Computed values

an O vacancy near the interface of amorphous Al2O3 on amorphous InGaZnO4, 1.5 Å into the amorphous InGaZnO4 from interface 1, at a site bonded to 1 Ga + 2 In, Fermi level at the VBM of amorphous InGaZnO4, against O2 molecules by HISS (remark: one site in one model; a nearby site is lower; a lower state of another sort isn't counted; a lower structure may be missing; not checked against measurements) → defect formation energy in charge state +2 -2.57 eV
Te-doped GaAs (F-43m, 3.4×10²⁰ cm⁻³, 1.56% of As sites substituted), neutral dopants in a periodic supercell, undoped r2SCAN lattice parameters, without SOC by LAK on r2SCAN geometries (remark: the same calculation in HSE06 missed its lab check) → calculated carrier-induced bandgap shift at matched electron density (undoped host, uniform neutralising background) -0.004 eV